Calculated properties

interstitial hydrogen near the interface of SiO2 on (001) Si under a biaxial tension of 1.5% (on the a-SiO2 side, 1.2 Å from interface 1, bonds: 1 Si at charge +1, 1 H at charge -1) was studied in HISS (remark: one site in one model; shallow levels aren't counted; includes a wider rearrangement of the stack), where its stable charge q for EV ≤ EF ≤ EC of Si equals 1 e.
Within HISS, a threefold-coordinated Si defect (bonded to three Si) to which Cl is added, near the interface of HfSiO4 on (001)-oriented Si (interface 1 (HfSiO4 on the upper Si(001) face), 0.7 Å into the Si) (remark: one site in one model; shallow levels aren't counted; a lower structure may be missing) is found to have a stable charge q for EV ≤ EF ≤ EC of Si of 0.00 e.